Task: estimate the DFT (LDA) result for triclinic C15H26O3S in P1 (at 0.5 GPa).
Answer: directionally averaged hole effective mass (harmonic mean) 4.094 m0